DFT results

compound & system & functional & remark & result \\
\hline
arsenic vacancy near the HfO$_{2}$/GaAs(110) interface & interface 1, upper (110) surface of GaAs adjoining HfO$_{2}$: site 0.9 Å within GaAs, bonded to 3 Ga + 1 Hf & HSE06 hybrid DFT & one site in one model; one charge is only metastable; includes a wider rearrangement of the stack; not converged with the cell's size; this method missed its lab check; includes rebonding & E$_{T}$,vert(+2→+1) − E$_{V}$(GaAs) 0.73 eV; relaxation energy after the vertical transition from charge +2 to +1 1.68 eV; mass-weighted structural difference between the equilibrium geometries in charge states +2 and +1 29.9 amu^½ Å \\
P-vacancy defect near the interface of a pseudomorphically strained In$_{0.5}$Ga$_{0.5}$P epilayer on GaAs(001) & 3.5 Å into In$_{0.5}$Ga$_{0.5}$P from interface 1, local environment 2 Ga + 2 In & HSE06 hybrid DFT & one site in one model; this method missed its lab check; includes rebonding & E$_{T}$,vert(0→-1) − E$_{V}$(GaAs) 1.40 eV; relaxation energy after the vertical transition from charge 0 to -1 0.55 eV; E$_{T}$,vert(-1→0) − E$_{V}$(GaAs) 0.21 eV; relaxation energy after the vertical transition from charge -1 to 0 0.63 eV; mass-weighted structural difference between the equilibrium geometries in charge states 0 and -1 11.3 amu^½ Å \\